DFT results

formula, symmetry, system, theory, work function Φ [eV]
MoP, P-6m2, "(11-20) surface, 6.4 Å film", PBE, 4.53
Ti3CrN4, C2/m, "(010) surface, 7.4 Å film", optB88-vdW, 3.50